First-principles data

ordered TiIn$_{0.5}$Al$_{0.5}$ (space group P4/mmm) was studied in HSE06, where its DOS within ~0.2 eV of E$_F$ equals 0.459 states/eV per atom and its average v$_F$ equals 5.818 10⁵ m/s. HfSb$_3$ (space group Cmcm) was studied in PET-OMat-S (machine-learned potential), where its Voigt–Reuss–Hill shear modulus equals 33.81 GPa, its Hill Young's modulus E$_H$ equals 89.18 GPa, its Γ-point frequency of the computational cell's topmost phonon branch equals 166.0 cm-1, its Voigt-Reuss-Hill Poisson ratio ν$_{VRH}$ equals 0.319, its polycrystalline longitudinal sound velocity equals 3.754 km s⁻¹ and its S-wave velocity of the polycrystalline material equals 1.936 km s⁻¹. A W substitutional on Sb in SnSb$_2$Te$_4$ (space group R$\bar{3}$m) (1 in 8) was studied in HSEsol, where its calculated largest gap near E$_F$ equals 0.341 eV, its calculated ε(lowest unoccupied) − ε(highest occupied) equals 0.341 eV, its net spin magnetic moment per cell equals 3 μ_B and its maximum site-projected spin moment equals 2.046 μ_B. Neutral antisite Pd on the Pt sublattice in PtPd$_3$Cu$_3$ (space group R$\bar{3}$) (28-atom cell, from the pure elements) was studied in PBEsol, where its ΔE$_f$ equals 0.07 eV. Within r²SCAN+rVV10, a Sn substitutional on Al (next to 6 Al, 2 Cu and 4 Mo) in Mo$_4$NiCuAl$_{10}$ (space group Pmmm) (1 in 20) (remark: doubtful: it includes the strain energy of another functional's geometry) is found to have an energy of substitution of 0.89 eV. Pb substituting for Sc in a sheet of ScPS4 (1 in 6) was studied in r²SCAN+rVV10 (remark: doubtful: it includes the strain energy of another functional's geometry), where its energy of substitution equals 5.13 eV. The (0001) surface of RhZn$_2$Ga (space group P6$_3$/mmc) (15.8 Å film) was studied in LDA, where its calculated bandgap equals 0.00 eV. Within r2SCAN, the (11$\bar{2}$0) surface of Mg$_2$Pb$_2$SnS$_5$ (space group R$\bar{3}$m) (3.9 Å film) is found to have an ionisation energy of 5.41 eV. Within PBEsol, Hf$_3$Zn$_2$In (space group P4/mmm) is found to have a DOS within ~0.4 eV of E$_F$ of 0.761 states/eV per atom, a Voigt–Reuss–Hill shear modulus of 53.05 GPa, a Hill Young's modulus E$_H$ of 138.0 GPa, an elastic stiffness coefficient c$_{11}$ of 165.6 GPa, an elastic stiffness coefficient c$_{12}$ of 92.26 GPa and an elastic stiffness coefficient c$_{13}$ of 89.95 GPa. A Hf substitutional on Nb in CrTi$_2$NbN$_4$ (space group P2/m) (1 in 4) was studied in HSE06, where its DOS within ~0.4 eV of E$_F$ equals 0.200 states/eV per atom, its spin polarization ratio near the Fermi energy equals -34.84 %, its net spin magnetic moment per cell equals 8.973 μ_B and its maximum site-projected spin moment equals 2.450 μ_B. A neutral O vacancy (site 7 of 8) in CsH5P2O8 (space group P-1) (32-atom cell, from the pure elements) was studied in vdW-DF-cx (remark: doubtful: it includes the strain energy of another functional's geometry), where its ΔE$_f$ equals 3.56 eV. An Au substitutional on Pd in SrPdGe$_3$ (space group I4mm) (1 in 5) was studied in PET-OMAD-S (machine-learned potential), where its energy of substitution equals 0.72 eV.